| Crystal | System | Method | Remark | Result |
|---|---|---|---|---|
| InGaZnO4 in a low-density amorphous state at 4.75 g/cm³ | O atom (neighbours Ga at 1.78 Å (which has 4 O), Zn at 2.03 Å (4 O), In at 2.07 Å (4 O)), defect-free, melt-quenched sample 3, broadened by 1 eV, energy scale aligned to the experimental peak of ZnO | LAK with a full core hole on r2SCAN geometries | not checked against measurements; a learned potential made the glass | peak cross-section of the O K-edge absorption (1st of 3 peaks) 0.69 Mb; peak cross-section of the O K-edge absorption (2nd of 3 peaks) 1.08 Mb; peak cross-section of the O K-edge absorption (3rd of 3 peaks) 0.47 Mb |
| α-AlF3(01-12) at its fivefold-coordinated site | reaction Al* + 3 F* + 3 CH4(g) → Al vacancy + Al(CH3)3(g) + 3 HF(g) at a top Al atom (originally bonded to 5 F), periodic surface cell, 1.92 nm² in area | rev-vdW-DF2//r2SCAN+rVV10 | r2SCAN+rVV10 missed its lab check on which materials etch | overall reaction energy per atom removed 10.49 eV |